Computed values

r2SCAN+rVV10 run on Cd1 Li2 S2 (space group P-3m1) finished: hole Fröhlich coupling constant α = 2.46, hole Fröhlich polaron binding energy E_pol = 95.6 meV, mean longitudinal optical phonon energy ħω_LO = 37 meV, static relative permittivity εs entering the polaron model = 13.9
r²SCAN run on Cl2 F2 Ge1 Pb1 (space group Cm) finished: hole Fröhlich coupling constant α = 10.34, clamped-ion dielectric constant ε∞ for polaron modeling = 3.97, static relative permittivity εs entering the polaron model = 43.1, mean longitudinal optical phonon energy ħω_LO = 26 meV
r2SCAN+rVV10 run on K1 S1 Sc1 Se1 (space group P2/m) finished: hole Fröhlich coupling constant α = 1.62, hole Fröhlich polaron binding energy E_pol = 59.8 meV, mean longitudinal optical phonon energy ħω_LO = 37 meV, static relative permittivity εs entering the polaron model = 13.4